Simulation summary

| Compound | Symmetry | Method | Result |
|---|---|---|---|
| Na<sub>2</sub>AgMgF<sub>6</sub> | P2<sub>1</sub>/c | r2SCAN | mean Na Bader volume 8.2 Å^3; mean Ag Bader volume 15.4 Å^3; mean Mg Bader volume 4.5 Å^3; mean F Bader volume 14.8 Å^3 |
| LaPtAgAl5 | Imm2 | r2SCAN | plasma frequency 4.49 eV; Fermi velocity v<sub>F</sub> (rms) 7.06 ×10⁵ m/s; ρ·λ 17.9 ×10⁻¹⁶ Ω m²; lowest plasma frequency ω<sub>p</sub> 4.02 eV; max. plasma freq. 4.85 eV; figure of merit ρλ along the optimal transport axis 15.4 ×10⁻¹⁶ Ω m² |
| K<sub>3</sub>EuSi<sub>2</sub>O<sub>7</sub> | P6<sub>3</sub>/mmc | r2SCAN | E<sub>VBM</sub> − E<sub>VBM</sub>(opposite spin) 0.30 eV; opposite-spin CBM relative to the overall CBM 3.21 eV |
| Sc4CoSn | C2/c | r2SCAN | total magnetic moment per atom 0.00 μB per atom |
| Suzuki-type Li<sub>6</sub>MgCl<sub>8</sub> | - | r2SCAN+SOC | VB spin splitting 0.00 meV; valence-band linear Rashba/Dresselhaus spin-splitting coefficient 0.00 eV Å; conduction-band spin splitting 0.00 meV; spin-splitting strength α in the conduction band 0.00 eV Å |
| ordered RuBr<sub>0.5</sub>Cl<sub>2.5</sub> | Pmmn | r2SCAN+rVV10 | Br quadrupolar coupling constant C<sub>Q</sub> (absolute value) 288 MHz; Br NQR frequency ν<sub>NQR</sub> (highest line) 147 MHz |
| SrMg<sub>2</sub>V<sub>2</sub>O<sub>8</sub> | I4<sub>1</sub>cd | r2SCAN shifted to the HSE06 gap | n<sub>⊥c</sub> (λ = 589 nm) 2.02; refractive index n in the crystallographic c direction at λ = 589 nm 1.98 |
| ordered SrIn<sub>0.5</sub>Al<sub>3.5</sub> | P-4m2 | r2SCAN | density of states at the Fermi energy 0.20 per eV per atom |